Computed values

## PbSn3Se4 [Pm-3m]
HSE06 with spin-orbit coupling results
HSE06 energy separation between the Fermi level and the nearest Weyl or Dirac point: 0.02 eV
Δk_W of the Weyl points nearest E_F (HSE06): 0.00 Å⁻¹
minimum HSE06 gap on a sphere enclosing the nearest Weyl or Dirac point: 0.010 eV
log₁₀(n_e/cm⁻³) at room temperature from HSE06: 19.2